Calculations on Ru(tmm)(CO) adsorbed on Ru(10-11) (tmm: trimethylenemethane) with RPBE//rev-vdW-DF2 (remark: the same calculation in rev-vdW-DF2 missed its lab check) yield a formation energy (against Ru(s), CH4(g), H2O(g) and H2(g)) of 5.67 eV.
Calculations on CHCHCHCCH on the Al-terminated (001) surface of θ-phase CuAl₂ with r2SCAN+rVV10//rev-vdW-DF2 (remark: the same calculation in rev-vdW-DF2 missed its lab check) yield a formation energy (against CH4(g) and H2(g)) of 5.99 eV.
Calculations on one added water molecule (whole or as two hydroxyls) in amorphous In-Ga-Zn oxide (In:Ga:Zn = 3:1:2) (at a site beside a void where it rests at charge 0 as two hydroxyls, with O bonded to In at 2.19 Å, In at 2.21 Å, In at 2.27 Å, and O bonded to Zn at 2.03 Å, In at 2.10 Å, Fermi level at the conduction band minimum, against water vapour) with HSE06 (relaxed in HSE06) (remark: a learned potential made the glass; not checked against measurements, and a related check on crystals missed; without dispersion; one site in one model; includes a lasting rearrangement of the glass) yield a formation energy (charge 0) of -1.17 eV.
Calculations on N on O's site in amorphous InGaZnO4 (at an O site originally bonded to Ga at 1.84 Å, Zn at 1.96 Å, In at 2.19 Å, Fermi level at the conduction band minimum, against ½N2 and ½O2) with HSE06 (remark: a learned potential made the glass; not checked against measurements, and a related check on crystals missed; a single hole may be bound too weakly; one site in one model) yield a formation energy (charge 0) of 4.45 eV.
Calculations on atomic Ti adsorbed on Si/Ti-terminated Ti5Si3(0001) with r2SCAN+rVV10//rev-vdW-DF2 (remark: the same calculation in rev-vdW-DF2 missed its lab check; run without spin, with rev-vdW-DF2's change with spin added) yield a formation energy (against Ti(s)) of 0.03 eV.
With optB88-vdW//rev-vdW-DF2, we obtain for Mo(cyclo[C(CHCH3)CHCHCHCHCH]) adsorbed on Mo(110) (remark: the same calculation in rev-vdW-DF2 missed its lab check) a formation energy (against Mo(s), CH4(g) and H2(g)) of 6.28 eV.
With r2SCAN, we obtain for F on O's site in amorphous In-Ga-Zn oxide (In:Ga:Zn = 5:1:3) (at an O site originally bonded to Zn at 1.99 Å, In at 2.08 Å, Zn at 2.12 Å, In at 2.19 Å, Fermi level at the conduction band minimum, against ½F2 and ½O2) (remark: a learned potential made the glass; not checked against measurements; one site in one model; may include the glass's own relaxation) a formation energy (charge +1) of -1.24 eV.
Calculations on adsorbed cyclic C(CHCH₂)CHCHCHCH on the IrAl(110) surface exposing both Al and Ir with rev-vdW-DF2 (remark: this method missed its lab check) yield a formation energy (against CH4(g) and H2(g)) of 6.07 eV.
With r2SCAN+rVV10//rev-vdW-DF2, we obtain for CCHCHCHCC adsorbed on Rh(211) (remark: the same calculation in rev-vdW-DF2 missed its lab check; the slab's lower magnetic state isn't used) a formation energy (against CH4(g) and H2(g)) of 6.10 eV.
With DD-PBE0, we obtain for interstitial O in a non-crystalline In-Ga-Zn mixed oxide (In:Ga:Zn = 1:1:2 by moles of metal) (at a site where it rests at charge 0 as a peroxide ion, with O bonded to Ga at 1.93 Å, In at 2.19 Å, and O bonded to In at 2.07 Å, Zn at 2.20 Å, Fermi level at the conduction band minimum, against ½O2) (remark: a learned potential made the glass; not checked against measurements, and a related check on crystals missed; one site in one model) a formation energy (charge 0) of 1.15 eV and a formation energy (charge -2) of -1.57 eV.
With r2SCAN+rVV10//rev-vdW-DF2, we obtain for ring-closed CH₂CHCHCHCHCH adsorbed on the aluminum-terminated (100) face of RuAl (remark: the same calculation in rev-vdW-DF2 missed its lab check) a formation energy (against CH4(g) and H2(g)) of 6.19 eV.
Calculations on a Si vacancy near the SiO₂/Si(001) interface (model 3) (4-fold Si-coordinated site in Si, 8.8 Å away from interface 2, EF = EV(Si), μ from elemental Si) with HISS (remark: one site in one model; not checked against measurements) yield a formation energy (charge +2) of 4.25 eV, a formation energy (charge +1) of 4.15 eV and a formation energy (charge 0) of 4.46 eV.
With r2SCAN+rVV10//rev-vdW-DF2, we obtain for CH2 adsorbed on Ir(111) (remark: the same calculation in rev-vdW-DF2 missed its lab check; some starts fell apart, so it may be short-lived) a formation energy (against CH4(g) and H2(g)) of 0.64 eV.
With optB88-vdW//rev-vdW-DF2, we obtain for CH₂ adspecies on the Si termination of tetragonal WSi₂(112) (remark: the same calculation in rev-vdW-DF2 missed its lab check; the surface itself rearranges) a formation energy (against CH4(g) and H2(g)) of 0.54 eV.
Calculations on oxygen vacancy near the a-Al₂O₃/a-SiO₂ interface (a-SiO₂ side, 3.1 Å from interface 1, site with 2 Si nearest neighbors, Fermi level at the valence band maximum of a-Al₂O₃, O₂ molecule reference) with r2SCAN (remark: one site in one model; includes a wider rearrangement of the stack; not checked against measurements) yield a formation energy (charge +2) of 3.24 eV and a formation energy (charge +1) of 4.87 eV.
With rev-vdW-DF2, we obtain for Co(CH₂CHCH₂)(CO)₂ on the Si-terminated (111) surface of CoSi₂ (remark: this method missed its lab check; some starts fell apart, so it may be short-lived) a formation energy (against Co(s), CH4(g), H2O(g) and H2(g)) of 5.60 eV.
Calculations on one added water molecule (whole or as two hydroxyls) in amorphous In-Ga oxide (In:Ga = 2:1) (at a site beside a void where it rests at charge 0 as a whole molecule, with O bonded to In at 2.39 Å, Fermi level at the conduction band minimum, against water vapour) with DD-PBE0 (remark: a learned potential made the glass; not checked against measurements, and a related check on crystals missed; without dispersion; one site in one model) yield a formation energy (charge 0) of -0.39 eV.
With RPBE//rev-vdW-DF2, we obtain for adsorbed CH₃NC(CH₃)NCH on Co(0001) (remark: the same calculation in rev-vdW-DF2 missed its lab check) a formation energy (against CH4(g), NH3(g) and H2(g)) of 6.17 eV.
With optB88-vdW//rev-vdW-DF2, we obtain for Al(CH₂CHCH₂)(N(CH₃)₂)/RhAl(110) (Al/Rh termination) (remark: the same calculation in rev-vdW-DF2 missed its lab check) a formation energy (against Al(s), CH4(g), NH3(g) and H2(g)) of 2.08 eV.
With optB88-vdW//rev-vdW-DF2, we obtain for Ni/Si-terminated NiSi(111) with adsorbed CH₃CHCH₂N(CH₃)CH₃ (remark: the same calculation in rev-vdW-DF2 missed its lab check) a formation energy (against CH4(g), NH3(g) and H2(g)) of 2.40 eV.
With r2SCAN+rVV10//rev-vdW-DF2, we obtain for W((CH₃)₃CN) on the W(110) surface (remark: the same calculation in rev-vdW-DF2 missed its lab check; a bond is so stretched that an adsorbate may be little more than its pieces; a ligand is bound by another atom than usual) a formation energy (against W(s), CH4(g), NH3(g) and H2(g)) of 2.23 eV.
With rev-vdW-DF2, we obtain for Pt(CH₂CHCH₂)(CH₂CHCH)* on Si-terminated PtSi(011) (setting with b < a < c) (remark: this method missed its lab check) a formation energy (against Pt(s), CH4(g) and H2(g)) of 4.07 eV.
Calculations on SiBrCH₃ adspecies on the Si termination of tetragonal MoSi₂(112) with optB88-vdW//rev-vdW-DF2 (remark: the same calculation in rev-vdW-DF2 missed its lab check) yield a formation energy (against CH4(g), SiH4(g), HBr(g) and H2(g)) of -1.42 eV.
With r2SCAN+rVV10//rev-vdW-DF2, we obtain for SiH on the Si-terminated (111) surface of NiSi₂ (remark: the same calculation in rev-vdW-DF2 missed its lab check) a formation energy (against SiH4(g) and H2(g)) of -0.10 eV.
Calculations on O_i defect in amorphous In-Zn oxide, cation ratio In:Zn = 1:3 (at a site where it rests at charge 0 as a peroxide ion, with O bonded to Zn at 2.07 Å, In at 2.28 Å, In at 2.41 Å, and O bonded to Zn at 2.05 Å, Zn at 2.10 Å, In at 2.22 Å, Fermi level at the conduction band minimum, against ½O2) with DD-PBE0 (remark: a learned potential made the glass; not checked against measurements, and a related check on crystals missed; one site in one model) yield a formation energy (charge -2) of -1.19 eV.
With HISS, we obtain for interstitial Cl in a non-crystalline In-Ga-Zn mixed oxide (In:Ga:Zn = 10:1:1 by moles of metal) (mean over sites, Fermi level at the conduction band minimum, against ½Cl₂) (remark: a learned potential made the glass; not checked against measurements) a formation energy (charge -1) of -1.12 eV.
Calculations on SiHN(CH₃)₂* on Si-terminated IrSi(011) (setting with b < a < c) with RPBE//rev-vdW-DF2 (remark: the same calculation in rev-vdW-DF2 missed its lab check) yield a formation energy (against CH4(g), NH3(g), SiH4(g) and H2(g)) of 0.64 eV.
With DD-PBE0, we obtain for an interstitial N2 molecule in amorphous In-Ga-Zn oxide (In:Ga:Zn = 2:1:1) (at a site beside a void where it rests at charge 0 as an N2 molecule, with N bonded to In at 2.43 Å, and N bonded to no metal, Fermi level at the conduction band minimum, against N2 gas) (remark: a learned potential made the glass; not checked against measurements; without dispersion; one site in one model) a formation energy (charge 0) of 2.09 eV.
Calculations on Al(N(CH₃)₂)3F* on Al-terminated Al₃Ti(110) with optB88-vdW//rev-vdW-DF2 (remark: the same calculation in rev-vdW-DF2 missed its lab check) yield a formation energy (against Al(s), CH4(g), NH3(g), HF(g) and H2(g)) of 0.22 eV.
With RPBE//rev-vdW-DF2, we obtain for SiH* on Si-terminated TiSi(210) (cell axes b < c < a) (remark: the same calculation in rev-vdW-DF2 missed its lab check) a formation energy (against SiH4(g) and H2(g)) of 0.24 eV.
With r2SCAN+rVV10//rev-vdW-DF2, we obtain for Ni(cyclo[CCHCHCHCH])(CH2CHCH2) adsorbed on Al/Ni-terminated NiAl(110) precovered with 3.2 I per nm² (in-plane cell area 0.94 nm²) (remark: the same calculation in rev-vdW-DF2 missed its lab check on clean surfaces; the layer rearranges into a higher form than its reference, and a lower one may exist) a formation energy (against Ni(s), CH4(g) and H2(g)) of 9.93 eV and a change in adsorption energy from the clean surface (positive if weaker) of 0.29 eV.
Calculations on one added water molecule (whole or as two hydroxyls) in amorphous In-Ga oxide (In:Ga = 1:2) (at a site beside a void where it rests at charge 0 as two hydroxyls, with O bonded to Ga at 1.85 Å, Ga at 1.87 Å, and O bonded to In at 2.18 Å, In at 2.22 Å, Ga at 2.25 Å, Fermi level at the conduction band minimum, against water vapour) with HISS (remark: a learned potential made the glass; not checked against measurements, and a related check on crystals missed; without dispersion; one site in one model) yield a formation energy (charge 0) of -0.15 eV.